Computed values

We ran r²SCAN+rVV10 with HSE06 band edges + a hydrogenic model with r²SCAN's band mass on Mg replacing Al (MgAl) in GaAlSb<sub>2</sub> (space group P-4m2, no. 115) (ordered alloy, under the most favorable growth conditions for the defect, Δμ_Mg = -0.82 eV and Δμ_Al = -0.48 eV relative to the elemental phases) (remark: not checked against measurements) and found that its defect formation energy at the valence band maximum (q = 0) is 0.99 eV.
We ran HISS on N replacing O (NO) in rhombohedral lanthanum aluminate (space group R-3c, no. 167) (spin magnetic moments of 1 and 2 μB in charge states +2 and +1, respectively, metastable in charge state +1) (remark: one charge is never the lowest (negative U); this method missed its lab check) and found that its (+2/+1) defect level above the top of the valence band is 5.29 eV and its (+2/+1) defect level below the bottom of the conduction band is 0.87 eV.
We ran HSE06 on Pd replacing Si (PdSi) in zinc-blende SiGe (an ordered alloy, charge -1, spin 1/2, about C1 symmetry, nucleus: Ge with 3 Si at 2.36 to 2.40 Å and 1 Pd at 2.39 Å, 2.39 Å from the atom with the most spin) (remark: not the lowest state that a search found; the ground state is unsure; sensitive to the k-mesh; rough, as it's sensitive to the k-mesh; the isotropic part lacks core polarization) and found that its isotropic hyperfine coupling A<sub>iso</sub> of the ⁷³Ge nucleus is -28.7 MHz and its ⁷³Ge axial hyperfine parameter b (defined by A∥ = a + 2b) is -4.51 MHz.
We ran harmonic transition-state theory on RPBE//rev-vdW-DF2 on Si<sub>2</sub>H<sub>6</sub>* → 2 SiH<sub>3</sub>* on O-precovered Ru(10-15) (8.9 O/nm²) (1.35 nm² of surface per periodic cell) (remark: it may split as it lands; the layer rearranges into a higher form than its reference, and a lower one may exist; the search may have missed a lower arrangement of the layer) and found that its log10 k<sub>f</sub>(200 °C) in s⁻¹ is 7.5, its log10 k<sub>f</sub>(300 °C) in s⁻¹ is 8.4 and its log10 k<sub>f</sub>(400 °C) in s⁻¹ is 9.1.